When MgSe2 (C2/m) is calculated with PBEsol, the volume is 24.2 Å³/atom.

We ran PBEsol on BaNi$_{3}$Li$_{2}$ (P6/mmm) and found that its volume is 15.1 Å³/atom.